First-principles data

We ran DFT-r2SCAN on ZrNbW4 (F-43m) and found that its CIE L* is 81, its CIELAB a* is -1, its color parameter b* is 0.00 and its chroma C* is 1. We ran DFT-r2SCAN on the 121Sb Mössbauer effect in NaLi6SbO6 (R-3m) and found that its isomeric shift of Sb referred to InSb is 8.00 mm/s, its signed quadrupole coupling constant (QCC) of Sb is -1.37 mm/s, its Vzz(Sb) is 3.12 ×10²¹ V/m² and its (Vxx − Vyy)/Vzz at the Sb site is 0.00. When CuAuZn4 (C2/m) is calculated with DFT-r2SCAN, the density of states at the Fermi level is 0.29 per eV per atom. We ran DFT-r2SCAN on AgCo3Pd2Se8 (R3m) and found that its net magnetization is 0.00 Bohr magnetons per atom. When NaLiPb2Br6 (R3) is calculated with r2SCAN+rVV10, the energy above hull (E_hull) is 31 meV atom⁻¹, the cohesive energy of the solid is 3.09 eV/atom, the density ρ is 5.01 g/cm3 and the formation enthalpy with spin-orbit coupling is -1.251 eV/atom. We ran r2SCAN+rVV10 on Rb2CuAmCl6 (C2/m) and found that its density of states at the Fermi level is 0.34 per eV per atom. When ScNi2Ge (Cmcm) is calculated with DFT-r2SCAN, the average Bader charge of Sc is 1.59 e, the average Bader charge of Ni is -0.58 e and the average Bader charge of Ge is -0.42 e. We ran DFT-r2SCAN on BaMn3Ge2 (P63/mmc) and found that its barium 5d density of states at the Fermi energy per eV per barium atom is 0.32, its manganese 3d density of states at the Fermi energy per eV per manganese atom is 0.28, its germanium 4s density of states at the Fermi energy per eV per germanium atom is 0.009 and its germanium 4p density of states at the Fermi energy per eV per germanium atom is 0.28. We ran DFT-r2SCAN on BaIrO3 (P63/mmc) (remark: elastically unstable) and found that its density ρ is 8.58 g/cm3. In experiments on BaIrO3 (9R, C2/m), the density is 8.84 g/cm³ (crystallographic density). We ran DFT-r2SCAN on Ca2AcRuO6 (Pc) and found that its maximum spin moment within an atomic sphere is 1.59 Bohr magnetons and its energy of the lowest competing magnetic order relative to the lowest altermagnetic order is -1.3 meV per magnetic atom. We ran DFT-r2SCAN on Au4Al (P2_13) and found that its ΔEf is -0.21 eV/atom. When Ni2AuAl2 (P4/mbm) is calculated with DFT-r2SCAN, the shear modulus of elasticity is 63.6 GPa, the Young's modulus (Y) is 169 GPa, the ν is 0.33, the density ρ is 9.35 g/cm3, the inverse volume compressibility is 167 GPa and the universal anisotropy index A^U is 0.05. When Rb3AuSn4 (Pmmn) is calculated with DFT-r2SCAN, the average Bader charge of Rb is 0.76 e, the average Bader charge of Au is -0.89 e and the average Bader charge of Sn is -0.35 e. When Nb4VO12 (P1) is calculated with r2SCAN+U, the electron effective mass m* is 4.90 mₑ. When Bi(N3)3 (P-1) is calculated with r2SCAN+rVV10, the density-of-states mass md* for holes is 1.4 mₑ, the Nv at 300 K is 4.2e+19 cm^-3 and the valence-band separation Ev1 − Ev2 is 0.38 eV. When Cu2Sc2Ge4O13 (P2_1/m) is calculated with r2SCAN+U, the T_ord (mean field) is 55 K, the Curie–Weiss temperature is -53 K, the energy width of the spin-wave spectrum is 19 meV and the maximum magnon propagation speed is 6.6 km s⁻¹.